First-principles data

Compound	Space group	Case	Theory	Remark	Result	experiment
Ca<sub>2</sub>H<sub>3</sub>Br	No. 164	-	DFT-LDA	-	calculated band-gap energy 1.17 eV	-
Pb<sub>3</sub>SnSe<sub>3</sub>Te	No. 38	biaxially strained by -3% in the (001) plane	GFN1-xTB (tight binding)	-	strain energy per atom 24.56 meV/atom; direction-averaged in-plane stress σ<sub>ip</sub> (positive for tension) -4.859 GPa	-
ZrPt<sub>2</sub>Se<sub>6</sub>	No. 12	-	DFT-LDA	doubtful: it includes the strain energy of another functional's geometry	enthalpy of formation -0.66 eV atom⁻¹	-
Ta6FeAl2	P-62m	-	DFT-LDA	-	D(E) averaged from about 0.2 eV below to about 0.2 eV above E<sub>F</sub> 0.665 states/eV per atom	-
Sn<sub>3</sub>Zn<sub>3</sub>Se<sub>5</sub>Te	No. 156	-	HSE06 hybrid DFT	-	calculated band-gap energy 0.00 eV	-
Be5Fe	F-43m	spins ferromagnetic	mTASK	-	net magnetization 0.36 μB/atom	-
BePb<sub>3</sub>S<sub>4</sub>	No. 215	lattice parameters set to BeCd<sub>3</sub>S<sub>4</sub> values	HSE06 hybrid DFT	-	D(E) averaged from about 0.2 eV below to about 0.2 eV above E<sub>F</sub> 0.098 states/eV per atom	-
SrEuHg<sub>4</sub>Sn<sub>4</sub>	No. 99	-	SevenNet-l3i5 (machine-learned potential)	-	average volume per atom 29.2 Å³ per atom	-
cubic tricopper nitride	-	+1.6% (110) biaxial strain, out-of-plane dimension fixed	r2SCAN+D3(BJ)-ATM	-	calculated band-gap energy 0.27 eV	unstrained Cu3N (anti-ReO3, Pm-3m): optical gap 1.92 eV (UV-vis absorption)
Pt<sub>2</sub>Ni<sub>3</sub>	No. 139	lattice parameters set to Pt<sub>2</sub>Ag<sub>3</sub> values	EAM (force field)	-	stiffness matrix element C11 -39.04 GPa; stiffness matrix element C12 -123.8 GPa; stiffness matrix element C13 -181.6 GPa; stiffness matrix element C33 -272.7 GPa; stiffness matrix element C44 8.80 GPa	-
Hf<sub>8</sub>Mo	No. 139	-	DFT (PBEsol)	without LO-TO splitting	highest phonon wavenumber at q = 0 (without LO–TO splitting) 173 cm⁻¹	-
CoFCl	No. 11	up-up-down-down antiferromagnetic order	HSE06 hybrid DFT	-	net magnetization 0.00 μB/atom	-
CoAu<sub>2</sub>CuSn<sub>4</sub>	No. 156	-	DFT (PBEsol)	-	D(E) averaged from about 0.2 eV below to about 0.2 eV above E<sub>F</sub> 0.435 states/eV per atom	-
MnSbS<sub>2</sub>Br	No. 12	-	r2SCAN+rVV10	-	net magnetization 1.00 μB/atom	-
Hf<sub>3</sub>Mo<sub>2</sub>C<sub>3</sub>N<sub>2</sub>	No. 139	-	SevenNet-0 (machine-learned potential)	-	lowest optical-branch frequency at the BZ center (negative for an imaginary mode) 41.47 cm⁻¹	-
Co<sub>9</sub>Cu<sub>5</sub>	No. 38	-	MEAM (force field)	-	G<sub>H</sub> 63.27 GPa; Hill Young's modulus E<sub>H</sub> 169.0 GPa; ν (Hill average) 0.335; v<sub>L</sub> (polycrystal) 5.394 km s⁻¹; transverse wave speed c<sub>T</sub> in a polycrystalline solid 2.685 km s⁻¹; elastic Debye temperature θ<sub>D</sub> 397.9 K	-
Co2Ag	I4/mcm	-	HSE06 hybrid DFT	-	D(E) averaged from about 0.2 eV below to about 0.2 eV above E<sub>F</sub> 0.398 states/eV per atom; spin polarisation of the electronic states near the Fermi level -33.79 %; maximum spin magnetic moment on a single atom 2.161 μ_B	-
Hf2CrNi	P4/mmm	-	r2SCAN meta-GGA	-	density ρ 11.85 g/cm3; mean nearest-neighbour distance 2.763 Å; unit cell dimension a 3.165 Å; length of lattice vector c 6.543 Å; average distance from the Ni site to its 14 nearest neighbors 2.945 Å	-
MgIn<sub>2</sub>S<sub>3</sub>	No. 164	-	TM	-	enthalpy of formation -0.78 eV atom⁻¹	-
Ta<sub>2</sub>Zr<sub>2</sub>S<sub>6</sub>TeSe	No. 8	lattice parameters set to Ta<sub>2</sub>Pt<sub>2</sub>S<sub>6</sub>TeSe values	HSE06 hybrid DFT	-	calculated band-gap energy 0.00 eV	-
ZrTe<sub>3</sub>Se	No. 40	-	HSE06 hybrid DFT	without LO-TO splitting	highest phonon wavenumber at q = 0 (without LO–TO splitting) 239 cm⁻¹	-
NaCrS<sub>2</sub> (sodium thiochromite)	No. 164	-	MGGAC	-	net magnetization 0.75 μB/atom	-
Ti<sub>4</sub>IrAu	No. 123	-	SevenNet-0 (machine-learned potential)	-	average volume per atom 16.3 Å³ per atom	-
La2Ir5PtCd	Cm	at 20 GPa	DFT (PBEsol)	-	average volume per atom 17.2 Å³ per atom	-